Calculated properties

Within GAM, a (100)-oriented surface of CaCs2Cl2I2 in I4/mmm (13.5 Å thick film) is found to have a computed band gap of 3.45 eV. Within HISS+SOC, a (110)-oriented surface of AgPt4 in I4/m (13.3 Å thick film) is found to have a computed band gap of 0.00 eV. Within HISS, the (11-20) surface of LaCoPoO6 in P312 (5.2 Å film) is found to have a computed band gap of 2.37 eV. Rh9TaPu2 in P-3m1 was studied in DFT (LDA), where its computed band gap equals 0.00 eV. Within DFT-HSE06, a (100)-oriented surface of La3PAs2 in Immm (8.6 Å thick film) is found to have a computed band gap of 0.65 eV. A (100)-oriented surface of Sn6AuNi in C2/m (9.4 Å thick film) was studied in DFT-HSE06, where its computed band gap equals 0.00 eV. InRu3Sc2 in Cmmm was studied in DFT-r2SCAN, where its computed band gap equals 0.00 eV. The (100) surface of CoAl2TeO8 in Cmmm (9.2 Å film) was studied in HSE12s (remark: doubtful), where its computed band gap equals 1.02 eV. Within optB88-vdW, ZnHfMg in P4/nmm is found to have a computed band gap of 0.00 eV. NiLaGe3 in I4mm was studied in DFT (LDA), where its computed band gap equals 0.00 eV. Ge2SnSi3C6 in P1 was studied in DFT-r2SCAN, where its computed band gap equals 0.53 eV. In3CuAg4 in P3m1 was studied in HSE12s, where its computed band gap equals 0.00 eV.